{"compound": "amorphous indium-gallium oxide (3:1 In:Ga)", "system": "In atom (bonded to 5 O at 2.09 to 2.23 Å), melt-quench model no. 6, without defects", "method": "LAK on r2SCAN geometries", "remark": "such values missed their lab check, which had only other elements; a learned potential made the glass", "QCC C_Q for In-115 [MHz]": 169}
{"compound": "amorphous indium-zinc oxide (5:1 In:Zn)", "system": "In atom (with a share of the trapped electrons; neighbours O at 2.14, 2.16, 2.17 and 2.18 Å; nearest metal In at 3.05 Å; 5.47 Å from the defect) at interstitial H (charge -1; as a hydroxyl; nearest metals In at 2.6 Å, In at 2.7 Å, In at 2.7 Å, In at 3.0 Å and In at 3.1 Å)", "method": "r2SCAN meta-GGA", "remark": "such values missed their lab check, which had only other elements; a learned potential made the glass; it may ionize in a larger cell; metals trap two of the electrons, and in HSE06 such forms are almost never as stable as charge +1; includes a lasting rearrangement of the glass", "QCC C_Q for In-115 [MHz]": -76, "EFG asymmetry parameter η": 0.55}
{"compound": "amorphous In-Ga-Zn oxide (In:Ga:Zn = 10:1:1)", "system": "In atom (with a share of the trapped electrons; neighbours O at 2.08, 2.11, 2.14 and 2.30 Å; nearest metal In at 2.86 Å; 1.54 Å from the defect) at an O vacancy (charge 0; the missing O was bonded to 4 In; nearest metals In at 1.5 Å, In at 1.9 Å, In at 2.4 Å, In at 2.6 Å and In at 3.7 Å)", "method": "HSE06 on r2SCAN geometries", "remark": "such values missed their lab check, which had only other elements; a learned potential made the glass; includes a lasting rearrangement of the glass", "QCC C_Q for In-115 [MHz]": -109, "EFG asymmetry parameter η": 0.40}
{"compound": "amorphous oxide with a metal composition of In:Ga:Zn = 1:4:1", "system": "In atom (bonded to 5 O at 2.10 to 2.12 Å), melt-quench model no. 6, without defects", "method": "r2SCAN with semicore states", "remark": "such values missed their lab check, which had only other elements; a learned potential made the glass", "QCC C_Q for In-115 [MHz]": 155}
{"compound": "amorphous oxide with a metal composition of In:Ga:Zn = 3:2:1", "system": "In atom (bonded to 5 O; to 6 O without the defect; 2.56 Å from the defect) at an O vacancy (charge 0; the missing O was bonded to 3 In and 1 Ga; nearest metals Ga at 1.6 Å, In at 2.0 Å, In at 2.6 Å, In at 2.6 Å and In at 3.6 Å)", "method": "HSE06 on r2SCAN geometries", "remark": "such values missed their lab check, which had only other elements; a learned potential made the glass", "QCC C_Q for In-115 [MHz]": 217}
{"compound": "amorphous indium-zinc oxide (2:1 In:Zn)", "system": "In atom (bonded to 6 O; 3.68 Å from the defect) at an O vacancy with one H 3.8 Å away (charge -1; as H on metal; the missing O was bonded to 3 In and 1 Zn; the metals nearest to the vacant site are Zn at 1.8 Å, In at 1.8 Å, In at 2.2 Å, Zn at 2.9 Å and In at 3.2 Å)", "method": "LAK on r2SCAN geometries", "remark": "such values missed their lab check, which had only other elements; a learned potential made the glass; it may ionize in a larger cell; metals trap two of the electrons, and in HSE06 such forms are almost never as stable as charge +1", "QCC C_Q for In-115 [MHz]": 211}
{"compound": "amorphous In2O3", "system": "In atom (bonded to 5 O at 2.04 to 2.23 Å), melt-quench model no. 5, without defects", "method": "r2SCAN with semicore states", "remark": "such values missed their lab check, which had only other elements; a learned potential made the glass", "QCC C_Q for In-115 [MHz]": 256}
{"compound": "amorphous indium-gallium oxide (2:1 In:Ga)", "system": "In atom (bonded to 6 O at 2.12 to 2.36 Å) (the higher in coupling of 2 such), melt-quench model no. 3, without defects", "method": "LAK on r2SCAN geometries", "remark": "such values missed their lab check, which had only other elements; a learned potential made the glass", "QCC C_Q for In-115 [MHz]": 179}
{"compound": "amorphous indium-gallium oxide (1:2 In:Ga)", "system": "In atom (bonded to 6 O; to 5 O without the defect; 2.83 Å from the defect) at interstitial H (charge -1; as a hydroxyl; nearest metals Ga at 2.5 Å, Ga at 2.6 Å, In at 2.6 Å, Ga at 2.8 Å and In at 2.8 Å)", "method": "HSE06 on r2SCAN geometries", "remark": "such values missed their lab check, which had only other elements; a learned potential made the glass; metals trap two of the electrons, and in HSE06 such forms are almost never as stable as charge +1; includes a lasting rearrangement of the glass", "QCC C_Q for In-115 [MHz]": 312}
{"compound": "amorphous oxide with a metal composition of In:Ga:Zn = 2:1:3", "system": "In atom (bonded to 5 O; 3.37 Å from the defect) at interstitial H (charge +1; as a hydroxyl; nearest metals Zn at 2.3 Å, Zn at 2.5 Å, Zn at 2.5 Å, Zn at 2.6 Å and Ga at 2.8 Å)", "method": "r2SCAN meta-GGA", "remark": "such values missed their lab check, which had only other elements; a learned potential made the glass", "QCC C_Q for In-115 [MHz]": 229, "EFG asymmetry parameter η": 0.74}
{"compound": "amorphous indium-gallium oxide (1:1 In:Ga)", "system": "In atom (bonded to 5 O; 3.31 Å from the defect) at interstitial H (charge -1; as H on metal; nearest metals Ga at 1.5 Å, Ga at 1.7 Å, Ga at 2.9 Å, In at 3.0 Å and In at 3.3 Å)", "method": "HSE06 on r2SCAN geometries", "remark": "such values missed their lab check, which had only other elements; a learned potential made the glass; usually not the lowest form at this charge; the sign means little, as η is near 1", "QCC C_Q for In-115 [MHz]": -149}
{"compound": "amorphous In-Zn oxide (In:Zn = 1:2)", "system": "In atom (bonded to 5 O; 3.12 Å from the defect) at an O vacancy holding one H (charge -1; as H on metal; the missing O was bonded to 2 In and 2 Zn; nearest metals In at 1.9 Å, Zn at 2.1 Å, Zn at 2.1 Å, In at 2.2 Å and Zn at 3.5 Å)", "method": "LAK on r2SCAN geometries", "remark": "such values missed their lab check, which had only other elements; a learned potential made the glass; it may ionize in a larger cell; metals trap two of the electrons, and in HSE06 such forms are almost never as stable as charge +1", "QCC C_Q for In-115 [MHz]": 135}
{"compound": "amorphous In-Ga-Zn oxide (In:Ga:Zn = 4:2:3)", "system": "In atom (neighbours O at 2.06, 2.10, 2.11, 2.11 and 2.28 Å; nearest metal Zn at 2.99 Å; 2.26 Å from the defect) at an O vacancy (charge +2; the missing O was bonded to 4 In; nearest metals In at 2.3 Å, In at 2.5 Å, In at 2.6 Å, Zn at 3.2 Å and In at 3.4 Å)", "method": "LAK on r2SCAN geometries", "remark": "such values missed their lab check, which had only other elements; a learned potential made the glass", "QCC C_Q for In-115 [MHz]": 206, "EFG asymmetry parameter η": 0.18}
{"compound": "amorphous InGaZnO4 generated with a cooling rate of 3 K/ps", "system": "In atom (neighbours O at 2.04, 2.05, 2.09, 2.17 and 2.24 Å; nearest metal Ga at 3.06 Å; 2.64 Å from the defect) at interstitial H (charge +1; as a hydroxyl; nearest metals Ga at 2.4 Å, Zn at 2.5 Å, In at 2.6 Å, In at 3.1 Å and Zn at 3.1 Å)", "method": "LAK on r2SCAN geometries", "remark": "such values missed their lab check, which had only other elements; a learned potential made the glass", "QCC C_Q for In-115 [MHz]": 265, "EFG asymmetry parameter η": 0.25}
{"compound": "amorphous In-Ga-Zn oxide (In:Ga:Zn = 4:1:1)", "system": "In atom (bonded to 5 O at 2.02 to 2.36 Å), defect-free, quenched sample 6", "method": "LAK on r2SCAN geometries", "remark": "such values missed their lab check, which had only other elements; a learned potential made the glass; the sign means little, as η is near 1", "QCC C_Q for In-115 [MHz]": -249}
{"compound": "amorphous indium-zinc oxide (1:1 In:Zn)", "system": "In atom (bonded to 5 O; 3.07 Å from the defect) at interstitial H (charge +1; as a hydroxyl; nearest metals Zn at 2.5 Å, Zn at 2.6 Å, Zn at 2.6 Å, In at 2.6 Å and In at 2.8 Å)", "method": "LAK on r2SCAN geometries", "remark": "such values missed their lab check, which had only other elements; a learned potential made the glass", "QCC C_Q for In-115 [MHz]": 214}